First-principles data

We ran r2SCAN on Y₂CoGa₈ (P4/mmm, #123) and found that its G is 54 GPa and its Young's modulus is 134 GPa.

We ran r2SCAN on Na₂BeSiO₄ (P2₁/c, #14) and found that its G is 56 GPa and its Young's modulus is 140 GPa.

We ran r2SCAN on AcMgGa₂ (Pnma, #62) and found that its G is 40 GPa and its Young's modulus is 97 GPa.

We ran r2SCAN on UTaO5 (P2221) and found that its G is 78 GPa and its Young's modulus is 204 GPa.

When La₅ZnTe₄ (I4/m, #87) is calculated with r2SCAN+rVV10, the G is 28 GPa and the Young's modulus is 73 GPa.

We ran r2SCAN on W4Mo3 (I4/mmm) and found that its G is 147 GPa and its Young's modulus is 378 GPa.

We ran r2SCAN on ScNiAl₂ (Cmcm, #63) and found that its G is 73 GPa and its Young's modulus is 180 GPa.

When Cd₃ClF₅ (P2/m, #10) is calculated with r2SCAN+rVV10, the G is 23 GPa and the Young's modulus is 64 GPa.

We ran r2SCAN on NdTiGe (P4/nmm, #129) and found that its G is 49 GPa and its Young's modulus is 122 GPa.

We ran r2SCAN on Sr8Cr7O28(SO4) (P1) and found that its G is 29 GPa and its Young's modulus is 75 GPa.

We ran r2SCAN on Sn₁₁RuO₂₄ (Pmmm, #47) and found that its G is 100 GPa and its Young's modulus is 258 GPa.

When LaGeBi (Cmcm, #63) is calculated with r2SCAN+rVV10, the G is 41 GPa and the Young's modulus is 101 GPa.

We ran r2SCAN+rVV10 on In₂Te₃ (indium(III) telluride) (Imm2, #44) and found that its G is 14 GPa and its Young's modulus is 35 GPa.

We ran r2SCAN on AgBiI4 (Imma) and found that its G is 5 GPa and its Young's modulus is 13 GPa.

We ran r2SCAN on ordered Sc₀.₅In₀.₅N (Pmc2₁, #26) and found that its G is 48 GPa and its Young's modulus is 129 GPa.

We ran r2SCAN on Ga3VO7 (R3m) and found that its G is 58 GPa and its Young's modulus is 155 GPa.

We ran r2SCAN on 4H-SrMnO3 (P63/mmc) and found that its G is 82 GPa and its Young's modulus is 205 GPa.

When K₂Th₂Se₅ (Cmce, #64) is calculated with r2SCAN+rVV10, the G is 21 GPa and the Young's modulus is 54 GPa.

When RbOCN (rubidium cyanate) (Ima2, #46) is calculated with r2SCAN, the G is 11 GPa and the Young's modulus is 29 GPa.

We ran r2SCAN+rVV10 on AgCuSnTe3 (P21/m) and found that its G is 12 GPa and its Young's modulus is 32 GPa.

When CaTeO₃ (calcium tellurite) (P2₁, #4) is calculated with r2SCAN, the G is 20 GPa and the Young's modulus is 49 GPa.

We ran r2SCAN on Gd₇Sc₈OsO₁₆ (R3m, #160) and found that its G is 52 GPa and its Young's modulus is 137 GPa.

When HfPd₅ (Cmmm, #65) is calculated with r2SCAN+rVV10, the G is 78 GPa and the Young's modulus is 206 GPa.

We ran r2SCAN on K₃As₂Te₄ (P2₁/c, #14) and found that its G is 6 GPa and its Young's modulus is 15 GPa.